DFT results

KCdPuTe3 (Cmcm) / r2SCAN+rVV10 / sizes of spin moments (with spin-orbit coupling, Pu) 4.82 μB / net spin moment (with spin-orbit coupling) 4.87 μB per formula unit
AgAl4 (I4/mmm) / r²SCAN / unscreened plasma energy of free electrons 9.20 eV / least unscreened plasma energy over polarisations 7.28 eV / lowest plasmon 15.35 eV / plasmonic quality −ε1/ε2 at 633 nm 0.97 / sunlight absorbed by an opaque piece 15 % / daylight through a 10 nm film 9 %
Na2TlCrCl8 (P2/m) / r2SCAN+U+rVV10 / formation energy -1.42 eV/atom
K2AuTaS4 (Fddd) / r2SCAN+rVV10 / formation energy -1.13 eV/atom
BeHI (Cmc21) / r2SCAN+rVV10 / hole density of states mass 2.5 m_e / effective density of valence states at 300 K 9.7e+19 per cm³ / distance to the next valence band 0.07 eV
W2Fe3Pt4 (C2/m) / r²SCAN / states at Fermi level with spin-orbit coupling 0.40 per eV per atom / cohesive energy with spin-orbit coupling 5.69 eV/atom
Fr2KBiF6 (Fm-3m) / r²SCAN / distance to the next valence band 1.98 eV
Ba2ZnHfS5 (Cmc21) / r2SCAN+rVV10 / field gradient Vzz (Zn) 8.37 ×10²¹ V/m² / field gradient's asymmetry (Zn) 0.35 / quadrupole coupling size (Zn) 24.7 MHz / highest NQR line (Zn) 7.24 MHz / field gradient Vzz (Hf) -17.1 ×10²¹ V/m² / field gradient's asymmetry (Hf) 0.58